According to HSE, the (010) face of anticotunnite dimagnesium silicide (8.3 Å film) has an E$_{vac}$ − E$_{VBM}$ of 3.92 eV.
According to r²SCAN, the (11$\bar{2}$0) face of rhombohedral MgN$_2$Ti in R$\bar{3}$m, No. 166 (7.5 Å film) has an E$_{vac}$ − E$_{VBM}$ of 4.22 eV.
At the HISS level, the (11$\bar{2}$0) face of rhombohedral Cl$_6$NaTl$_2$Y in R$\bar{3}$, No. 148 (11.3 Å film) shows an E$_{vac}$ − E$_{VBM}$ of 7.94 eV.
According to GGA-PBEsol, the (100) face of tetragonal Cd$_2$Hg$_2$Te$_5$Zn in I$\bar{4}$m2, No. 119 (6.8 Å film) has an E$_{vac}$ − E$_{VBM}$ of 4.93 eV.
At the mBEEF level, the (11$\bar{2}$0) face of rhombohedral Cd$_2$S$_3$SeZn$_2$ in R3m, No. 160 (10.0 Å film) shows an E$_{vac}$ − E$_{VBM}$ of 6.32 eV.
According to r2SCAN+rVV10, the (100) surface of NaLiTe in P4/nmm (9.0 Å film) has an E$_{vac}$ − E$_{VBM}$ of 4.66 eV.
According to HSE, the (001) face of orthorhombic InKS in Cmcm, No. 63 (15.0 Å film) has an E$_{vac}$ − E$_{VBM}$ of 3.78 eV.
At the sX-LDA level, the (11-20) surface of Ga2AlBAs4 in R3m (9.6 Å film) shows an E$_{vac}$ − E$_{VBM}$ of 5.48 eV.
According to HLE16, a N dopant on an O site (site 2 of 2) in a sheet of MoO$_2$Cl$_2$ (dichlorodioxomolybdenum(VI)) (12.5% N) has an E$_{vac}$ − E$_{VBM}$ of 9.36 eV.
According to HSE, the (11$\bar{2}$0) face of trigonal HgPSb in P3m1, No. 156 (5.8 Å film) has an E$_{vac}$ − E$_{VBM}$ of 4.70 eV.
At the GGA-PBEsol level, the (11$\bar{2}$0) face of rhombohedral Br$_6$K$_3$La in R$\bar{3}$, No. 148 (4.1 Å film) shows an E$_{vac}$ − E$_{VBM}$ of 5.90 eV.
At the HSE level, the (11$\bar{2}$0) face of rhombohedral Al$_4$CdSSb$_4$ in R3m, No. 160 (6.5 Å film) shows an E$_{vac}$ − E$_{VBM}$ of 5.42 eV.
At the HSE12s+SOC level, the (100) face of monoclinic AlIn$_4$P$_2$Sb$_3$ in C2, No. 5 (19.5 Å film) shows an E$_{vac}$ − E$_{VBM}$ of 4.48 eV.
According to HSE, the (110) face of monoclinic Ag$_2$Br$_4$Pb in C2/m, No. 12 (8.5 Å film) has an E$_{vac}$ − E$_{VBM}$ of 6.94 eV.
At the HSE12s level, the (11-20) surface of GaSb in R-3m (8.7 Å film) shows an E$_{vac}$ − E$_{VBM}$ of 4.86 eV. Experimentally, GaSb (F-43m) has an ionisation energy of 4.91 eV.
At the HISS level, a Ge dopant on a Si site in a sheet of ScSe$_3$Si (1 in 8) shows an E$_{vac}$ − E$_{VBM}$ of 7.14 eV.
According to GGA-PBEsol, the (110) face of chalcopyrite AISe (6.4 Å film) has an E$_{vac}$ − E$_{VBM}$ of 5.63 eV.
According to GGA-PBEsol, the (110) face of tetragonal HgSe$_2$Zn in I$\bar{4}$2d, No. 122 (4.2 Å film) has an E$_{vac}$ − E$_{VBM}$ of 5.60 eV.
According to r²SCAN, the (11-20) surface of InAlTe2 in R3m (6.1 Å film) has an E$_{vac}$ − E$_{VBM}$ of 4.78 eV.
According to r2SCAN+rVV10, the (101) face of tetragonal AlGaSe$_4$Sr in P4/nbm, No. 125 (7.2 Å film) has an E$_{vac}$ − E$_{VBM}$ of 5.92 eV.
According to HSE, the (110) face of ferroelectric orthorhombic hafnium(IV) oxide (3.6 Å film) has an E$_{vac}$ − E$_{VBM}$ of 7.37 eV.
According to GGA-PBEsol, the (001) surface of YAgSe2 in P212121 (13.6 Å film) has an E$_{vac}$ − E$_{VBM}$ of 5.76 eV.
According to HISS+SOC, the (11-20) surface of LiLuSTe in P3m1 (12.2 Å film) has an E$_{vac}$ − E$_{VBM}$ of 5.67 eV.
At the DFT-LDA level, an atomically thin sheet of rhombohedral AlScCl6 in #146 (1L) shows an E$_{vac}$ − E$_{VBM}$ of 8.17 eV.